Mg3(OH)2F4 (space group Pnnm, No. 58)
functional: r²SCAN+SOC
spin-splitting energy ΔE (VB): 0.00 meV
valence-band spin-splitting constant: 0.00 eV Å
conduction-band spin splitting Δc: 0.00 meV
conduction band spin splitting parameter αc: 0.00 eV Å

Cs2Tl3OsO6 (space group C2/m, No. 12)
functional: r²SCAN
Os local moment: 0.45 μB

Zr4Os2C (space group Fd-3m, No. 227)
functional: r²SCAN
Fermi-level density of states: 0.58 per eV per atom

LiMnCrF6 (space group P-31c)
functional: r²SCAN+U
abs(CQ) for Mn: 24.6 MHz
highest zero-field quadrupole resonance frequency of the Mn nuclei: 7.37 MHz
main component Vzz of the EFG tensor at Cr: 0.73 ×10²¹ V/m²
EFG asymmetry (Cr): 0.00
abs(CQ) for Cr: 2.65 MHz
highest zero-field quadrupole resonance frequency of the Cr nuclei: 1.32 MHz

MnCo2Al3 (space group P4/mmm, No. 123)
functional: r²SCAN
shortest Co–Al distance: 2.44 Å
shortest Mn–Al distance: 2.60 Å

Fe3TiO6 (space group P1, No. 1)
functional: r²SCAN+U shifted to the HSE06 gap
RI (long-wavelength limit): 2.48
high-frequency dielectric constant: 6.15
n at 589 nm: 2.33
static electronic birefringence: 0.262
double refraction for 589 nm light: 0.514
energy at which direct absorption first reaches 1 per micrometre: 1.52 eV

BaSrGaGe (space group Amm2)
functional: r²SCAN
interband part of Im ε(ω) at a photon energy of 0.5 eV: 5.6
interband part of Im ε(ω) at a photon energy of 0.75 eV: 7.5
interband part of Im ε(ω) at a photon energy of 1 eV: 12
interband part of Im ε(ω) at a photon energy of 1.25 eV: 13
interband part of Im ε(ω) at a photon energy of 1.5 eV: 12
interband part of Im ε(ω) at a photon energy of 2 eV: 14

C18H10CrN2O6 (space group P-1)
functional: r²SCAN+rVV10
main component Vzz of the EFG tensor at Cr: 0.71 ×10²¹ V/m²
EFG asymmetry (Cr): 0.86
abs(CQ) for Cr: 2.56 MHz
highest zero-field quadrupole resonance frequency of the Cr nuclei: 1.43 MHz

Zr3TiCu2 (space group P4/mmm)
functional: r²SCAN
real part of the dielectric function at 633 nm: -6.2
dielectric loss factor ε″ at 633 nm wavelength: 19

Fr2LiIr(CN)6 (space group Fm-3m, No. 225)
functional: r²SCAN shifted to the HSE06 gap
RI (long-wavelength limit): 1.73
high-frequency dielectric constant: 3.01
n at 589 nm: 1.76
Abbe value: 41
energy at which direct absorption first reaches 1 per micrometre: 6.81 eV
calculated absorption onset relative to the band gap: 0.39 eV

Am2OI3 (space group C2/m, No. 12)
functional: r²SCAN+rVV10
shortest Am–O distance: 2.31 Å
shortest Am–I distance: 3.17 Å

BaYCl5 (space group C2/c, No. 15)
functional: HSE06
calculated Eg (direct): 5.60 eV
calculated electronic band gap Eg with SOC included: 5.57 eV